According to r²SCAN, tetragonal Ti$_{5}$Ru (P4/mmm, tetragonal) has a bulk modulus of 132 GPa.

At the r²SCAN level, RhPd4 (I4/m) shows a bulk modulus of 195 GPa.

At the r²SCAN level, monoclinic Ba$_{6}$Rh$_{2}$Ag (C2/m, monoclinic) shows a bulk modulus of 12 GPa.

According to r²SCAN, orthorhombic Sc$_{12}$MgCo$_{5}$ (Immm, orthorhombic) has a bulk modulus of 70 GPa.

According to r²SCAN, SrSn4 (Cmcm) has a bulk modulus of 45 GPa.

According to r2SCAN+D4, pretulite (ScPO$_{4}$) has a bulk modulus of 176 GPa.

According to r²SCAN, MgZn2-type TiZn$_{2}$ has a bulk modulus of 118 GPa.

According to r²SCAN, orthorhombic Zr$_{2}$TaC$_{3}$ (Immm, orthorhombic) has a bulk modulus of 266 GPa.

At the r2SCAN+rVV10 level, tetragonal Cd$_{2}$SiS$_{4}$ (I-42m, tetragonal) shows a bulk modulus of 39 GPa.

According to r2SCAN+U, PbMn2O6 (P-31m) has a bulk modulus of 184 GPa.

According to r²SCAN, MgZrSb (I4/mmm) has a bulk modulus of 71 GPa.

At the r²SCAN level, hexagonal Li$_{5}$Sn (P6/mmm, hexagonal) shows a bulk modulus of 24 GPa.

According to r²SCAN, Ca2Rh12Sb7 (P-6) has a bulk modulus of 148 GPa.

At the r²SCAN level, Sc3AgGa2 (P-3m1) shows a bulk modulus of 87 GPa.

At the r²SCAN level, hexagonal ScNbN$_{2}$ (P6$_{3}$/mmc, hexagonal) shows a bulk modulus of 279 GPa.

At the r²SCAN level, tetragonal La$_{4}$ThSb$_{5}$ (I4/m, tetragonal) shows a bulk modulus of 61 GPa.